DFT results

## AcLuO3 (Cm)
r²SCAN results
remark: doubtful: the cell's symmetry or starting geometry may have kept it from a lower structure
static dielectric constant: 20.2

## RbKNaSb (F-43m)
PBEsol results
lattice constant a: 8.139 Å
density: 3.318 g/cm³
mean distance to the nearest neighbour: 3.524 Å

## PbGeAs2 (I-42d), on the lattice of CdGeAs2
PBEsol results
remark: without LO-TO splitting
highest zone-center phonon frequency: 296 cm-1

## Cr3Co4Ge2 (P-3m1)
PET-OMat-S (machine-learned potential) results
shear modulus (Hill average): 55.81 GPa
Young's modulus (Hill average): 151.2 GPa
elastic constant C11: 275.8 GPa
elastic constant C12: 131.3 GPa
elastic constant C13: 102.3 GPa
elastic constant C33: 334.6 GPa

## LuSeO3F (P21/m)
LC-ωPBE results
volume: 16.1 Å³/atom

## InAl4SbAs4 (R3m), +1% biaxial strain in (11-20), no Poisson relaxation
r²SCAN results
energy relative to the unstrained cell: 2.518 meV/atom
mean in-plane stress, positive in tension: 1.566 GPa

## Hf3Zr (P-6m2)
r2SCAN-L results
density of states within about 0.2 eV of the Fermi level: 0.771 states/eV per atom
mean Fermi velocity: 3.595 10⁵ m/s

## GaNbO4 (Pnc2)
HISS results
remark: doubtful
mean electron effective mass: 1.41 m_e

## Ag2ZnSiSSe3 (Cm)
PET-OMat-S (machine-learned potential) results
shear modulus (Hill average): 19.72 GPa
Young's modulus (Hill average): 52.62 GPa
Poisson's ratio (Hill average): 0.334
longitudinal speed of sound in a polycrystal: 3.977 km/s
transverse speed of sound in a polycrystal: 1.984 km/s
elastic Debye temperature: 229.9 K

## Hf2Pt3 (I4/mmm)
PET-OMat-S (machine-learned potential) results
volume: 17.9 Å³/atom

## Ru2PtIn (I4/mmm)
PBEsol results
elastic constant C13: 204.2 GPa
elastic constant C33: 313.3 GPa
elastic constant C44: 150.1 GPa
Drude plasma energy (mean over directions): 4.587 eV
Drude plasma energy (in the basal plane): 4.741 eV
resistivity times mean free path, ρλ (mean over directions): 9.312 10⁻¹⁶ Ω m²

## CsRbAuBi (Ama2)
CAM-B3LYP results
calculated smallest direct gap: 3.636 eV

## Pd2AuIn3 (P-3m1)
HSE06 results
bulk modulus: 104 GPa

## LiTi2Ir3 (P4/mmm)
SevenNet-l3i5 (machine-learned potential) results
volume: 14.4 Å³/atom

## Pb5CdS6 (P-3m1)
GLLB-SC results
calculated smallest direct gap: 1.307 eV

## Sc2NiGa (P4/mmm)
WC results
density of states within about 0.2 eV of the Fermi level: 0.637 states/eV per atom
mean Fermi velocity: 3.660 10⁵ m/s

## Ti2Mo2S5Se3 (P3m1)
r2SCAN+D3(BJ) results
calculated band gap: 0.00 eV

## Hf2MnFeRu4 (I4/mmm), fixed Ta2MnFeRu4 cell
HSE06 results
calculated band gap: 0.00 eV

## CaMgLaAg (F-43m)
PET-MAD-S 1.6 (machine-learned potential) results
volume: 28.4 Å³/atom

## Ba3AlO4F (I4/mcm)
PBEsol results
mean electron effective mass: 0.97 m_e

## BeHg3Te4 (P-43m)
PBEsol results
formation energy: -0.17 eV/atom

## Ti2CuAl5 (Cmmm)
optB88-vdW results
calculated band gap: 0.00 eV

## KBaSeBr (P4/mmm)
PET-OMAD-S (machine-learned potential) results
bulk modulus: 25 GPa

## ZnHgTeSe (Cm)
r²SCAN results
density: 6.840 g/cm³
mean distance to the nearest neighbour: 2.573 Å
lattice constant a: 14.37 Å
lattice constant b: 4.307 Å
lattice constant c: 7.532 Å
β of the conventional cell: 100.3 °

## Hf3Au6Zn2Ga (Immm), fixed Hf3Rh6Zn2Ga cell
r²SCAN results
remark: without LO-TO splitting
highest zone-center phonon frequency: 211 cm-1

## BaCdLa2O5 (Immm), fixed BaMgLa2O5 cell
r2SCAN+D3(BJ)-ATM results
remark: without LO-TO splitting
highest zone-center phonon frequency: 954 cm-1

## Ba3Mg2CdO6 (C2)
PBEsol results
formation energy: -2.36 eV/atom

## Ga5P3Sb2 (I-4m2)
PBEsol results
mean electron effective mass: 0.06 m_e

## Hf2SnSe6 (P-3m1), +1.5% equibiaxial strain in (0001)
LDA results
energy relative to the unstrained cell: 4.673 meV/atom
mean in-plane stress, positive in tension: 2.047 GPa

## BaLa3Al8 (P3m1)
PET-MAD-S 1.6 (machine-learned potential) results
volume: 23.2 Å³/atom

## V2S (P4/nmm)
HSE03+SOC results
density of states within about 0.2 eV of the Fermi level: 0.505 states/eV per atom

## AlN (aluminum nitride) (Fm-3m)
r²SCAN results
mean lattice thermal conductivity at 300 K: 80.20 W/(m K)
mean lattice thermal conductivity at 300 K with a single isotope of each element: 80.26 W/(m K)
experiment: AlN (hexagonal, P63mc): thermal conductivity = 285 W/(m K)